Computed values

Q: What does DFT-r2SCAN give for In2AlBSb4 (space group Pmm2)?
A: The lattice parameter a is 4.296 Å, the b is 8.636 Å and the unit-cell parameter c is 6.247 Å.